HSE06-D3//r2SCAN+rVV10 gives HCHO adsorbed on α-cristobalite SiO2(101) with 4.9 single silanols per nm² (coverage 0.61 per nm², reacted: CH3O2 (with OH from the surface, on Si)) (remark: the same calculation in r2SCAN+rVV10 missed its lab check; other products may be lower) a reactive adsorption energy from the gas (negative if exothermic) of -1.10 eV.
ωB97X-D3(BJ) predicts that gaseous Si(OMe)⁺ (singlet, cation of: methoxosilicon) has a Si Hirshfeld charge of 0.85 e and a q_Hirshfeld(OMe) of 0.14 e.
r2SCAN+rVV10 gives a surface Ru atom (bonded to 2 H and 9 Ru; level with the adsorbate-free surface's top heavy atom) beside reacted Sn(NMe2)4 (split into C6H18N3Sn (on Ru) and C2H7N (with H from the slab, with no bond to the surface)) on ruthenium (0001) bearing a complete H adlayer in the fcc positions (0.99 nm⁻² coverage) (remark: other products may be lower) a shortest Ru–H bond of 1.85 Å, a maximum Ru–H bond length of 1.86 Å, a shortest Ru–Ru bond length of 2.59 Å and a maximum Ru–Ru bond length of 2.73 Å.
DD-r2SCAN gives an As interstitial defect (As_i) in Si (μ_tot(q = +3) = 0 μB, μ_tot(q = +2) = 1 μB) (remark: the same atoms are lower as another defect; it has rearranged away from the named sites; one charge is never the lowest (negative U)) a charge-state transition level (3+/2+) referenced to the VBM of 0.39 eV and a charge-state transition level (3+/2+) under the CBM of 0.76 eV.
RPBE + harmonic transition-state theory on rescaled r2SCAN geometries and vibrations gives He migration by the interstitial mechanism in W (Im-3m) (remark: not checked against measurements; rough, as the barrier is comparable to kT; most of the impurity would be trapped at vacancies, so a measured diffusivity would be lower) a log10 of the diffusion coefficient in m²/s at 100 °C of -8.0, a log10 of the diffusion coefficient in m²/s at 400 °C of -7.6, a log10 of the diffusion coefficient in m²/s at 800 °C of -7.5, a diffusion activation energy Q (from the slope of the Arrhenius plot at 400 °C) of 0.06 eV and a base-10 logarithm of the Arrhenius prefactor for diffusion in m²/s at 400 °C of -7.2.
transition-state theory on rev-vdW-DF2//r2SCAN+rVV10 predicts that pivalic acid adsorbed on clean copper (111) surface (supercell area 0.88 nm², p_gas = 10 Pa) (remark: this method missed its lab check on desorption) has a log10 of the equilibrium fractional coverage by the intact molecule at 250 °C, ignoring reactions of -7.6.
HSE06+D3(BJ)//r2SCAN+rVV10 predicts that Ru/InP(110) (single adatom, bare surface) (remark: the same calculation in r2SCAN+rVV10 missed its lab check on metal adatoms; the adatom is metastable, as it's lower once it enters or rearranges the surface; it lies within the top layers, so is no ordinary adatom) has an E_b of the adatom relative to the free atom (negative = bound) of -3.459 eV.
r2SCAN+rVV10//rev-vdW-DF2 gives atomic P adsorbed on Al-terminated Al3Ti(110) (remark: the same calculation in rev-vdW-DF2 missed its lab check) a formation energy ΔE_f with respect to gaseous PH3 and H2 of -0.92 eV.
RPBE on r2SCAN geometries predicts that vacancy-assisted Ru migration in NbC (No. 225) (occupying the C lattice site, associated with a missing C atom) (remark: not checked against measurements; the ideal crystal is unstable in this method) has a binding energy of the solute–vacancy pair (positive values mean binding) of 0.04 eV.
rev-vdW-DF2 gives F substituting for one Ir atom at a depth of 0.3 Å in Al/Ir-terminated IrAl(110) (off-site relaxation of F) (remark: this method missed its lab check on pure metals) an E_sub (F from HF(g) − ½H2(g), Ir to Ir(s)) of -0.12 eV and an energy of segregation from the corresponding site 4.4 Å deep to this site (negative if favorable) of -2.77 eV.
r2SCAN meta-GGA predicts that an O atom (of a hydroxyl; neighbours In at 2.16 Å (which has 6 O), In at 2.25 Å (6 O), Zn at 2.26 Å (5 O), Zn at 2.45 Å (5 O); H at 0.969 Å; 0.97 Å from the defect) at interstitial H (charge +1; as a hydroxyl; nearest metals In at 2.5 Å, Zn at 2.5 Å, Zn at 2.7 Å, Zn at 2.7 Å and In at 2.7 Å) in amorphous InGaZnO4 (cooled at 270 K/ps) (remark: such values missed their lab check; a learned potential made the glass) has a ¹⁷O quadrupolar coupling constant C_Q of -6.01 MHz and an EFG asymmetry parameter η of 0.35.
r2SCAN meta-GGA gives monoclinic (P21/c) ZrO2 in which Ge takes 12.5% of the metal sites by successively filling neighbouring metal planes normal to the a axis of the polar structure (fully relaxed Zr28Ge4O64 supercell) (remark: not checked against measurements) a minimum pseudocubic lattice parameter of 5.118 Å, a middle pseudocubic lattice parameter of 5.138 Å and a longest pseudocubic lattice constant of 5.341 Å.